First-principles data

We ran r²SCAN+rVV10 on a film of NiSi(011) on Ba<sub>3</sub>P<sub>4</sub>(010) and found that its minimum interfacial distance is 2.24 Å and its interface dipole potential is 2.05 eV.

When SrCO<sub>3</sub>(101) covered by cubic ZnS(100) is calculated with r²SCAN+rVV10 with HSE06 band edges, the valence band offset E<sub>v</sub>(film) − E<sub>v</sub>(substrate) is 2.09 eV and the conduction band offset E<sub>c</sub>(film) − E<sub>c</sub>(substrate) is -0.904 eV.

When P63mc CdSe(0001)A on P63/mmc MoS2(0001), fit 2 is calculated with r²SCAN+rVV10, the work of interfacial separation is 0.348 J/m², the minimum interfacial distance is 3.19 Å and the interface dipole potential is 0.190 eV.

When a film of ZnSnF<sub>6</sub>(11-20) on HfSiO<sub>4</sub>(110) is calculated with r²SCAN+rVV10, the work of interfacial separation is 1.29 J/m², the minimum interfacial distance is 1.99 Å and the interface dipole potential is 0.806 eV.

We ran r²SCAN+rVV10 with HSE06 band edges on Fm-3m CaS(100) on P4/nmm SrTiN2(001), fit 2 and found that its valence band offset E<sub>v</sub>(film) − E<sub>v</sub>(substrate) is -1.56 eV and its conduction band offset E<sub>c</sub>(film) − E<sub>c</sub>(substrate) is -0.0789 eV.

When a film of BaNbO<sub>3</sub>(100) on α-W(100) is calculated with r²SCAN+rVV10, the work of interfacial separation is 3.18 J/m², the minimum interfacial distance is 2.12 Å and the contact potential across the interface is -2.21 eV.

We ran r²SCAN+rVV10 on a film of Ba<sub>2</sub>Nb<sub>5</sub>O<sub>9</sub>(001) on Sb<sub>2</sub>Te<sub>2</sub>Se(0001) (remark: this method failed a lab check: work of separation) and found that its work of interfacial separation is 0.739 J/m².

When tetragonal BaTiO<sub>3</sub>(100) covered by perovskite CaSnO<sub>3</sub>(010) is calculated with r²SCAN+rVV10 with HSE06 band edges, the valence band offset E<sub>v</sub>(film) − E<sub>v</sub>(substrate) is -0.708 eV and the conduction band offset E<sub>c</sub>(film) − E<sub>c</sub>(substrate) is 0.216 eV.